MgPb$_2$I$_6$ [#12], uniaxially strained by +1.5% along [010] by HSE12s => computed min. direct gap 3.343 eV